DFT results

diamond cubic Si (Fd-3m), As on Si's site next to interstitial N, net spin 1 μB at charge +1 and 0 μB at charge 0 by HSE06 (remark: one charge is never the lowest (negative U); from an extrapolated curve; such barriers missed their lab check, and real ones can be far lower) => Marcus electron-capture barrier, q = +1 0.29 eV, activation barrier for capture of a hole at charge 0, Marcus model 0.06 eV